Simulation summary

In experiments on unstrained MgO3Ti (R-3), the static permittivity is 17 (ceramic, at 1 MHz).
Q: What does r²SCAN give for geikielite (MgO$_{3}$Ti) (+2% biaxial strain in the (11-20) plane)?
A: The static ε$_{r}$ is 19.1.

Q: What does r2SCAN+D3(BJ) give for LiNaMoO$_{4}$ (lithium sodium molybdenum oxide) [I-4]?
A: The static ε$_{r}$ is 4.5.

Task: estimate the r2SCAN+D3(BJ) result for La$_{2}$Se$_{3}$ (lanthanum selenide) [P-3m1].
Answer: static ε$_{r}$ 18.5

Q: What does r²SCAN give for KScO$_{2}$ (potassium scandium oxide) [P6$_{3}$/mmc]?
A: The static ε$_{r}$ is 15.1.